DFT results

We ran B3LYP-D4/C-PCM on Si–C bond cleavage by aqueous NH2O⁻ in the low-k organosilicate cluster model SiF3-CH3 (associative pathway, 3 additional explicit waters, etchant concentration 1 mol/L) (remark: this method missed its lab check) and found that its ΔG at 25 °C from the lower to the upper of the two points defining the ωB97M-V barrier is 137.7 kJ mol⁻¹.
We ran B3LYP-D4/C-PCM on aqueous Si-O scission with the HF/H3O⁺ pair as the etchant (Si(OSiH3)(OH)F-OSiH3 cluster for SiO2) (3 extra explicit H2O, [preassociated etchant] = 1 M, associative mechanism) (remark: this method missed its lab check) and found that its ΔG at 25 °C from the lower to the upper of the two points defining the ωB97M-V barrier is 61.4 kJ mol⁻¹.
When the aqueous cleavage of the Si-N bond of Si(CH3)(OH)2-NHSiH3 (a cluster model of SiCN) by water (3 further explicit waters, in pure water, associative path) is calculated with B3LYP-D4/C-PCM (remark: this method missed its lab check; ωB97M-V's Si-N barriers are far below those from measured etch rates), the ΔG at 25 °C from the lower to the upper of the two points defining the ωB97M-V barrier is 102.8 kJ mol⁻¹.
We ran B3LYP-D4/C-PCM on the aqueous oxidation of the Si-Si bond of SiF2-Si on an edge of a ten-atom cage cut from silicon and capped with H, as on a (100) face (a cluster model of silicon) by peracetic acid (microsolvated by 3 additional H2O, c(etchant) = 1 mol/L, oxidation in multiple steps) (remark: this method missed its lab check) and found that its ΔG at 25 °C from the lower to the upper of the two points defining the ωB97M-V barrier is 45.9 kJ mol⁻¹.
We ran B3LYP-D4/C-PCM on the aqueous cleavage of the Si-N bond of Si(OH)3-NH2 (a cluster model of silicon nitride) by OH⁻ (4 further explicit waters, etchant at 1 mol/L, associative path) (remark: this method missed its lab check; ωB97M-V's Si-N barriers are far below those from measured etch rates) and found that its ΔG at 25 °C from the lower to the upper of the two points defining the ωB97M-V barrier is 61.4 kJ mol⁻¹.
We ran B3LYP-D4/C-PCM on Si–F bond cleavage in Si(OH)F2-F via acid hydrolysis with H3O⁺ in water (associative pathway, 3 additional explicit waters, etchant concentration 1 mol/L) (remark: this method missed its lab check; probably too high, as the hydronium must stay beside the bond) and found that its ΔG at 25 °C from the lower to the upper of the two points defining the ωB97M-V barrier is 66.1 kJ mol⁻¹.
We ran B3LYP-D4/C-PCM on the aqueous cleavage of the Si-Si bond of SiH(SiH3)(OH)-SiH3 (a cluster model of silicon) by H3PO4 (3 further explicit waters, etchant at 1 mol/L, direct path with no adduct) (remark: this method missed its lab check) and found that its ΔG at 25 °C from the lower to the upper of the two points defining the ωB97M-V barrier is 114.2 kJ mol⁻¹.
We ran B3LYP-D4/C-PCM on Si-O bond breaking by H2PO4⁻(aq) in SiO2 modeled as a Si(OSiH3)2F-OSiH3 cluster (associative pathway, 3 additional explicit waters, etchant concentration 1 mol/L) (remark: this method missed its lab check) and found that its ΔG at 25 °C from the lower to the upper of the two points defining the ωB97M-V barrier is 48.9 kJ mol⁻¹.
We ran B3LYP-D4/C-PCM on W-O scission by HO2⁻(aq) (no O-O scission in the anion, WO3 modeled as the cluster WO2(OH)-OWO2OH) (3 added explicit waters, c(etchant) = 1 mol/L, via initial addition of the new group to the metal) (remark: this method missed its lab check; rough, as its top isn't a saddle; the metal has fewer neighbors than in many solids, so may react far more easily than its film; the metal may hold too few waters; ωB97M-V's barriers on metals are below measured ones; forms with a further bridge, which can be much lower, were left out) and found that its ΔG at 25 °C from the lower to the upper of the two points defining the ωB97M-V barrier is 22.7 kJ mol⁻¹.
We ran B3LYP-D4/C-PCM on the aqueous GeH2(GeH3)–H + H2O reaction (Ge–H cleavage, germanium cluster model) (+3 explicit H2O, pure H2O, direct, no adduct) (remark: this method missed its lab check; ωB97M-V's barriers for Ge and SiGe are far above those from measured etch rates) and found that its ΔG at 25 °C from the lower to the upper of the two points defining the ωB97M-V barrier is 190.2 kJ mol⁻¹.
When the breaking of the Ga-O bond in a cluster model of Ga2O3, Ga(OH)2(H2O)-OGa(OH)2(H2O), on reaction with H2SO4 in the aqueous phase (explicit solvation by 3 extra waters, 1 molar etchant in preassociated form, bond from metal to entering group formed first) is calculated with B3LYP-D4/C-PCM (remark: this method missed its lab check; the metal has fewer neighbors than in many solids, so may react far more easily than its film; the metal may hold too few waters; ωB97M-V's barriers on metals are below measured ones; forms with a further bridge, which can be much lower, were left out), the ΔG at 25 °C from the lower to the upper of the two points defining the ωB97M-V barrier is 55.2 kJ mol⁻¹.
We ran B3LYP-D4/C-PCM on the aqueous oxidation of the Ge-Ge bond of GeH2(GeH3)-GeH3 (a cluster model of germanium) by H2O2 with NH3 (one-step oxidation mechanism, with 3 additional explicit waters, etchant as a preformed complex at 1 M) (remark: this method missed its lab check; ωB97M-V's barriers for Ge and SiGe are far above those from measured etch rates) and found that its ΔG at 25 °C from the lower to the upper of the two points defining the ωB97M-V barrier is 133.9 kJ mol⁻¹.
When the aqueous cleavage of the Ti-O bond of TiF3-OTi(OH)3 (a cluster model of TiO2) by water (3 further explicit waters, in pure water, hydrolysis) is calculated with B3LYP-D4/C-PCM (remark: this method missed its lab check; the metal has fewer neighbors than in many solids, so may react far more easily than its film; the metal may hold too few waters; ωB97M-V's barriers on metals are below measured ones; forms with a further bridge, which can be much lower, were left out), the ΔG at 25 °C from the lower to the upper of the two points defining the ωB97M-V barrier is 48.7 kJ mol⁻¹.
We ran B3LYP-D4/C-PCM on the aqueous cleavage of the Si-O bond of Si(C2H5)(OH)2-OSiH3 (a cluster model of a low-k film or a silane's monolayer) by OH⁻ (associative pathway, 3 additional explicit waters, etchant concentration 1 mol/L) (remark: this method missed its lab check) and found that its ΔG at 25 °C from the lower to the upper of the two points defining the ωB97M-V barrier is 80.5 kJ mol⁻¹.
We ran B3LYP-D4/C-PCM on the aqueous cleavage of the Si-Si bond of Si(SiH3)2(OH)-SiH3 (a cluster model of silicon) by HO2⁻ (keeping its O-O bond) (3 further explicit waters, etchant at 1 mol/L, associative path) (remark: this method missed its lab check) and found that its ΔG at 25 °C from the lower to the upper of the two points defining the ωB97M-V barrier is 65.0 kJ mol⁻¹.
When aqueous Y-O scission with the HF/H3O⁺ pair as the etchant (Y(OH)F(H2O)-OY(OH)2(H2O) cluster for Y2O3) (explicit solvation by 3 extra waters, 1 molar etchant in preassociated form, bond from metal to entering group formed first) is calculated with B3LYP-D4/C-PCM (remark: this method missed its lab check; rough, as its top isn't a saddle; the metal has fewer neighbors than in many solids, so may react far more easily than its film; the metal may hold too few waters; ωB97M-V's barriers on metals are below measured ones; forms with a further bridge, which can be much lower, were left out), the ΔG at 25 °C from the lower to the upper of the two points defining the ωB97M-V barrier is 40.1 kJ mol⁻¹.
When the wet chemical oxidation of the In-N bond in InN (cluster model InCl2(H2O)-NH2) by aqueous H2O2 (microsolvated by 3 additional H2O, c(etchant) = 1 mol/L, oxidation in multiple steps) is calculated with B3LYP-D4/C-PCM (remark: this method missed its lab check; the metal has fewer neighbors than in many solids, so may react far more easily than its film; the metal may hold too few waters; ωB97M-V's barriers on metals are below measured ones), the ΔG at 25 °C from the lower to the upper of the two points defining the ωB97M-V barrier is 126.0 kJ mol⁻¹.
We ran B3LYP-D4/C-PCM on the aqueous cleavage of the Ge-O bond of Ge(OH)2F-OGe(OH)3 (a cluster model of GeO2) by H3PO4 (3 further explicit waters, etchant at 1 mol/L, associative path) (remark: this method missed its lab check) and found that its ΔG at 25 °C from the lower to the upper of the two points defining the ωB97M-V barrier is 38.5 kJ mol⁻¹.
We ran B3LYP-D4/C-PCM on the aqueous cleavage of the As-O bond of As(OH)2-OAs(OH)2 (a cluster model of the native oxide of a III-V compound of As) by water (3 further explicit waters, in pure water, associative path) (remark: this method missed its lab check) and found that its ΔG at 25 °C from the lower to the upper of the two points defining the ωB97M-V barrier is 64.0 kJ mol⁻¹.
We ran B3LYP-D4/C-PCM on acid hydrolysis of the In–O bond in the In2O3 cluster model In(OH)2(H2O)-OIn(OH)2(H2O) by aqueous H3O⁺ (3 extra explicit H2O, [etchant] = 1 M, hydrolysis pathway) (remark: this method missed its lab check; the metal has fewer neighbors than in many solids, so may react far more easily than its film; the metal may hold too few waters; ωB97M-V's barriers on metals are below measured ones; forms with a further bridge, which can be much lower, were left out) and found that its ΔG at 25 °C from the lower to the upper of the two points defining the ωB97M-V barrier is 44.4 kJ mol⁻¹.
We ran B3LYP-D4/C-PCM on aqueous Ge-O scission with NH3 as the etching species (Ge(OH)3-OSiH3 cluster for SiGe oxide) (associative pathway, 3 additional explicit waters, etchant concentration 1 mol/L) (remark: this method missed its lab check) and found that its ΔG at 25 °C from the lower to the upper of the two points defining the ωB97M-V barrier is 65.0 kJ mol⁻¹.
We ran B3LYP-D4/C-PCM on the aqueous cleavage of the Y-O bond of Y(OH)F(H2O)-OY(OH)2(H2O) (a cluster model of Y2O3) by HF2⁻ (3 further explicit waters, etchant at 1 mol/L, a path on which the metal first binds the new group) (remark: this method missed its lab check; rough, as its top isn't a saddle; the metal has fewer neighbors than in many solids, so may react far more easily than its film; the metal may hold too few waters; ωB97M-V's barriers on metals are below measured ones; forms with a further bridge, which can be much lower, were left out) and found that its ΔG at 25 °C from the lower to the upper of the two points defining the ωB97M-V barrier is 39.0 kJ mol⁻¹.
We ran B3LYP-D4/C-PCM on the aqueous cleavage of the Si-O bond of Si(OH)3-OSiF3 (a cluster model of SiO2) by water (3 further explicit waters, in pure water, associative path) (remark: this method missed its lab check) and found that its ΔG at 25 °C from the lower to the upper of the two points defining the ωB97M-V barrier is 67.7 kJ mol⁻¹.
When Si-O scission by HO2⁻(aq) (no O-O scission in the anion, SiO2 modeled as the cluster Si(OSiH3)F2-OSiH3) (associative pathway, 3 additional explicit waters, etchant concentration 1 mol/L) is calculated with B3LYP-D4/C-PCM (remark: this method missed its lab check), the ΔG at 25 °C from the lower to the upper of the two points defining the ωB97M-V barrier is 68.5 kJ mol⁻¹.